PBEsol ΔSCF on r2SCAN geometries run on quartz (SiO2) (P3221, trigonal), F_O-Hf_Si complex, charge -1, atom: O with 1 Si at 1.60 Å and 1 Hf at 1.95 Å, 1.9 Å from the defect (remark: such values missed their lab check) finished: O 1s core-level shift relative to the perfect crystal = -2.03 eV
HSE06 ΔSCF run on SiO2/Si(001) stack (structure 4), O atom (bonded to 2 Si at 1.62 to 1.66 Å with an angle of 132°; 3.5 Å from the defect's centre; 1.2 Å into the amorphous SiO2 from the interface) at a Si dangling bond (backed by three Si, a model of the Pb1 centre) (charge -1; 0.5 Å into the Si from the interface) in a stack (remark: atoms' shifts narrowly missed their lab check; one small model of the interface) finished: O 1s core-level shift relative to the same atom in the defect-free structure = -0.72 eV
HSE06 ΔSCF run on SiO2 on Si3N4, O atom (bonded to 2 Si at 1.67 to 1.68 Å and 1 Na at 2.56 Å; bonded to the added Na; 4.1 Å into the amorphous SiO2 from the interface) at interstitial Na (charge +1; 2.9 Å into the amorphous SiO2 from the interface) in a stack (remark: atoms' shifts narrowly missed their lab check; one small model of the interface) finished: core-level shift (CLS) of O 1s from its mean binding energy inside the pristine (defect-free) amorphous SiO2 = 1.10 eV
PBEsol ΔSCF on HSE06 geometries run on all-amorphous Al2O3-on-InGa3Zn2O8 stack, O atom (bonded to 1 H at 0.99 Å, 1 Ga at 1.96 Å and 1 Zn at 2.21 Å; bonded to the added H; 4.0 Å into the amorphous InGa3Zn2O8 from the interface) at W on Ga's site with added H (charge +3; spin moment 1 μB; 2.7 Å into the amorphous InGa3Zn2O8 from the interface) in a stack (remark: atoms' shifts narrowly missed their lab check; one small model of the interface; the mean of any spin-split line; includes a wider rearrangement of the stack; a lower structure may be missing) finished: core-level shift (CLS) of O 1s from its mean binding energy inside the pristine (defect-free) amorphous InGa3Zn2O8 = 1.53 eV
HSE06 ΔSCF on r2SCAN geometries run on In-Ga-Zn oxide (amorphous, 2:2:1 metal atomic ratio), O atom (of a hydroxyl; neighbours In at 2.08 Å (which has 5 O), In at 2.26 Å (6 O), In at 2.59 Å (5 O); H at 0.986 Å; 0.99 Å from the defect) at interstitial H (charge -1; as a hydroxyl; nearest metals In at 2.6 Å, In at 2.6 Å, In at 2.7 Å, Ga at 2.8 Å and In at 2.8 Å) (remark: a learned potential made the glass; it may ionize in a larger cell; metals trap two of the electrons, and in HSE06 such forms are almost never as stable as charge +1; without the cell's charged background, about 0.2 eV higher per unit of positive charge) finished: O 1s binding energy relative to the average for oxygen in the defect-free film = 0.93 eV
r2SCAN ΔSCF run on amorphous In-Ga-Zn oxide (In:Ga:Zn = 1:1:4), O atom (of a hydroxyl; neighbours Zn at 2.01 Å (which has 4 O), Zn at 2.09 Å (5 O), In at 2.21 Å (6 O); H at 0.974 Å; 0.97 Å from the defect) at interstitial H (charge +1; as a hydroxyl; nearest metals Zn at 2.3 Å, Zn at 2.5 Å, Zn at 2.5 Å, In at 2.6 Å and Ga at 2.7 Å) (remark: a learned potential made the glass; without the cell's charged background, about 0.2 eV higher per unit of positive charge) finished: O 1s binding energy relative to the average for oxygen in the defect-free film = 1.86 eV
LAK ΔSCF on r2SCAN geometries run on non-crystalline InGaZnO4 formed by cooling at 3 kelvin per picosecond, O atom (neighbours Ga at 1.87 Å (which has 5 O), Zn at 2.05 Å (4 O), In at 2.14 Å (6 O), Zn at 2.17 Å (5 O); 3.65 Å from the defect) at interstitial H (charge -1; as H on metal; nearest metals In at 1.9 Å, Zn at 1.9 Å, Zn at 2.5 Å, In at 3.2 Å and In at 3.3 Å) (remark: not checked against measurements; a learned potential made the glass; usually not the lowest form at this charge; includes a lasting rearrangement of the glass; without the cell's charged background, about 0.2 eV higher per unit of positive charge) finished: O 1s binding energy relative to the average for oxygen in the defect-free film = -0.85 eV
HSE06 ΔSCF on r2SCAN geometries run on amorphous In-Ga-Zn oxide (In:Ga:Zn = 3:1:2), O atom (of a hydroxyl; neighbours In at 2.17 Å (which has 6 O), In at 2.27 Å (5 O); H at 0.966 Å; 0.97 Å from the defect) at an O vacancy holding two H (charge +2; as one H on metal and a hydroxyl; the missing O was bonded to 2 In and 1 Ga; nearest metals Ga at 1.8 Å, In at 2.2 Å, In at 2.4 Å, Ga at 3.4 Å and Zn at 3.5 Å) (remark: a learned potential made the glass; without the cell's charged background, about 0.2 eV higher per unit of positive charge) finished: O 1s binding energy relative to the average for oxygen in the defect-free film = 1.27 eV